formula, space group, theory, computed smallest direct gap [eV]
KGaGeS4, I-4, r²SCAN, 3.327